r2SCAN shifted to the HSE06 gap gives hexagonal PrZn3P3 (praseodymium zinc phosphide) (No. 194) a long-wavelength refractive index of 3.43, an ion-clamped dielectric constant of 11.8, an optical constant n at 589 nm of 4.40, a long-wavelength birefringence of 0.085, a birefringence at a wavelength of 589 nm of 0.422 and a direct absorption onset at α = 1 μm⁻¹ of 1.80 eV. r2SCAN+U gives orthorhombic KSr2PuO5 (potassium strontium plutonium oxide) (No. 71) an E_above_hull of 43 meV per atom and a ρ of 5.64 g/cm3.